The (100) surface of CdHg2SeTe2 (Cmc21) (13.5 Å film) was studied in HISS+SOC, where its electron affinity (EA) equals 4.28 eV. A ruthenium dopant on a cadmium site (RuCd) in tetragonal Cu₂CdGeSe₄ (on 1 of 4 sublattice sites) was studied in r2SCAN, where its lattice constant a equals 5.766 angstrom, its unit-cell parameter c equals 10.94 angstrom, its average nearest-neighbor distance at the 4-coordinate dopant site equals 2.380 angstrom and its change in average atomic volume equals -1.559 %. Within LDA, a selenium dopant on a tellurium site (SeTe) (next to 3 Ag and 3 Sb) in Ag₄GeSb₃Te₈ (R-3m) (Se doping level: 12.5%) is found to have an average DOS within approximately ±0.4 eV of the Fermi level of 0.308 states/eV per atom. NiPdCuSn (F-43m) was studied in WC (remark: doubtful: it includes the strain energy of another functional's geometry), where its enthalpy of mixing ΔH_mix from the Fm-3m end members Ni₂CuSn and Pd₂CuSn equals 44.29 meV/atom. Within r2SCAN+rVV10, a nickel dopant on a titanium site (NiTi) in alpha-TiAu (on 1 of 16 sublattice sites) is found to have an average DOS within approximately ±0.4 eV of the Fermi level of 0.641 states/eV per atom. BiSe2Cl4 (P-1) was studied in PET-OMat-S (machine-learned potential) (remark: doubtful: it includes the strain energy of another functional's geometry), where its formation energy equals -0.78 eV atom⁻¹. Within PBEsol, a tungsten dopant on a silicon site (WSi) (next to 6 Co and 3 Ti) in TiCoSi (P31m) (on 1 of 9 sublattice sites) is found to have an average DOS within approximately ±0.4 eV of the Fermi level of 0.815 states/eV per atom. GeSSe (P21/c) was studied in r2SCAN+D3(BJ), where its electron effective mass m* equals 0.69 m_e. Within r2SCAN+D3(BJ)-ATM, the (11-20) surface of RbLiPdF6 (P312) (7.9 Å film) is found to have an E_vac − E_VBM of 7.70 eV. Pb₂HgS₃ (C2/m) was studied in PBEsol (remark: doubtful), where its directionally averaged hole effective mass (harmonic mean) equals 0.395 m_e. A neutral gold vacancy (VAu) (site 3 of 3) in Au₅Ag (P4/mmm) (simulation box of 24 atoms) was studied in r2SCAN, where its average DOS within approximately ±0.4 eV of the Fermi level equals 0.284 states/eV per atom. A (100)-oriented slab of CaIrP (slab thickness of about 8 Å, surface indexed in the ordered cell) was studied in HSE06, where its calculated band gap Eg equals 0.00 eV. A manganese dopant on a nickel site (MnNi) in CuNiIrS₄ (Imma) (on 1 of 4 sublattice sites) was studied in optB88-vdW (remark: doubtful: it includes the strain energy of another functional's geometry), where its ΔE_sub equals -0.91 eV. Within HSE12s, a manganese dopant on a copper site (MnCu) in Hf₃Cu₂Al₇ (C2/m) (on 1 of 6 sublattice sites) is found to have an average DOS within approximately ±0.4 eV of the Fermi level of 0.243 states/eV per atom. Within TASK, SrCaNi3 (P3m1) is found to have a calculated band gap Eg of 0.00 eV. the Zr₂Ta₃Ir(10-10) surface (P6₃/mmc) (4.8 Å thick film) was studied in r2SCAN, where its surface energy σ equals 2.51 J/m².